First-principles data

* tetragonal Ti₆Fe₂Co₃Ir (space group I4mm, tetragonal): r2SCAN+rVV10 (remark: doubtful: it includes the strain energy of another functional's geometry) energy of mixing from Ti3FeIr2 and Ti3FeCo2 in the P4/mmm structure -28.15 meV/atom